Computed values

According to HISS, a normal Si-O bond in the near-interface region of the SiO2/Si(001) stack (0.7 Å into the amorphous SiO2 from interface 1, total charge 0, reaction: among the atoms of Si-O + HF, a step that breaks F-H and forms Si-F and O-H) (remark: one path at one site in one model; a more direct path may be much lower; the reactants have a lower arrangement; not checked against measurements) has a forward energy barrier of 1.00 eV.

According to r²SCAN+rVV10, the reaction CdH* + F* → Cd vacancy + CdHF(g) at a top Cd atom (originally bonded to 7 F) on CdF2(111) slab (periodic surface cell, 1.50 nm² in area) (remark: not checked against measurements; a state may be metastable) has an energy change on desorption of the etch product of 3.25 eV.

According to HSE06 on r²SCAN geometries, an O atom (bonded to 2 In and 1 Ga; 2.83 Å from the defect) at an O vacancy (charge 0; the missing O was bonded to 1 In and 2 Ga; nearest metals In at 1.8 Å, Ga at 1.8 Å, Ga at 2.7 Å, Ga at 3.0 Å and In at 3.6 Å) in amorphous indium-gallium oxide (2:1 In:Ga) (remark: such values missed their lab check; a learned potential made the glass; the structure isn't a minimum in HSE06; it may ionize in a larger cell) has an oxygen-17 quadrupolar coupling C_Q of 5.61 MHz.

At the HSE06 on r²SCAN+rVV10 geometries level, layered hexagonal (held flat) ZnO with Na on 4.17% of the cation sites and In on 4.17% of the cation sites (stress-free, one quasi-random Zn44Na2In2O48 cell) (remark: not checked against measurements) shows an energy relative to the wurtzite-type (B4) structure of 109.3 meV per formula unit.

At the PBEsol ΔSCF on r²SCAN+rVV10 geometries level, a surface Ta atom (bonded to 10 Ta, and to Ge of the adsorbate; level with the adsorbate-free surface's top heavy atom) beside reacted GeH4 (split into GeH (on Ta) and 3 × H (on Ta)) on bare Ta(110) (coverage 0.81 per nm²) (remark: its lab check passed, but had no case like this; other products may be lower) shows a Ta 4f7/2 BE (vs. EF, one-point calibration to experiment) of 21.76 eV and a Ta 4f7/2 chemical shift referenced to the substrate's own Ta 4f7/2 line of 0.19 eV.

At the r²SCAN level, the (10-10) surface plane of rhenium in P63/mmc (Re atom 2.26 Å beneath the top atom of a relaxed 1×1 slab, 16.7 Å thick, cleaved across a 1.59 Å interlayer gap) (remark: in r2SCAN the structure is unstable, or nearly so, even before it's strained) shows an outward displacement from the ideal bulk position of -0.01 Å, an in-plane displacement from the bulk position of 0.00 Å, a QTAIM atomic charge of 0.09 e and a nearest-neighbour Re-Re distance of 2.643 Å.

According to HSE, a defect pair of a zirconium atom occupying an aluminum lattice site and a titanium atom occupying an aluminum lattice site (Zr_Al–Ti_Al) in wurtzite aluminum nitride in P63mc (charge +1, spin 1/2, about Cs symmetry, nucleus: N with 3 Al at 1.88 to 1.93 Å, 1 Ti at 2.05 Å and 1 Zr at 2.87 Å, 2.05 Å from the atom with the most spin) has a ¹⁴N Fermi contact hyperfine constant of -2.52 MHz, a ¹⁴N dipolar HFCC A_dip (A∥ = A_iso + 2A_dip) of 1.87 MHz, a ¹⁴N quadrupole coupling constant e²qQ/h of -0.66 MHz, an asymmetry parameter of the electric-field-gradient (EFG) tensor of 0.34, a Voronoi spin population of the atom of 0.040 electrons and a PAW-sphere s spin population of the atom of -0.001 electrons.

At the ωB97M-V//ωB97X-D3(BJ) level, the reactant complex of the gas-phase protolysis TaI5 + H2O2 → Ta(OOH)I4 + HI (singlet) (remark: not checked against measurements) shows a ΔH_298 with respect to the isolated reactants of -63.7 kJ mol⁻¹.